G0W0@ωB97X-D3(BJ)//ωB97X-D3(BJ) run on gaseous GaMe2(iPr-amd), name: (N,N'-diisopropylacetamidinato)dimethylgallium (remark: not checked against measurements) finished: negative of the energy of occupied level 26 relative to vacuum, counted from the highest, degenerate levels grouped = 24.4 eV, negative of the energy of occupied level 27 relative to vacuum, counted from the highest, degenerate levels grouped = 24.5 eV, negative of the energy of occupied level 28 relative to vacuum, counted from the highest, degenerate levels grouped = 25.1 eV, negative of the energy of occupied level 29 relative to vacuum, counted from the highest, degenerate levels grouped = 26.8 eV, negative of the energy of occupied level 30 relative to vacuum, counted from the highest, degenerate levels grouped = 29.2 eV